First-principles data

Compound; Case; Method; Isotropic ¹³C hyperfine coupling constant [MHz]; ¹³C anisotropic hyperfine parameter b (A∥ = a + 2b) [MHz]; Spin density integrated over the atom's Voronoi cell [electrons]
4H-SiC; Ga–O defect pair (Ga_Si–O_i), 4H polytype, charge 0, spin 1/2, on the quasi-cubic site of Si, about Cs symmetry, nucleus: C with 1 O at 1.35 Å and 2 Si at 1.81 Å, with the most spin; DD-PBE0 on HSE06 geometries; 71.3; 65.1; 0.643
cubic diamond (C); vanadium at a substitutional site, charge 0, spin 1/2, about D2d symmetry, nucleus: C with 4 C at 1.53 to 1.55 Å, 3.92 Å from the atom with the most spin, mean of 4 alike; DD-PBE0 on HSE06 geometries; -1.09; 0.17; -0.001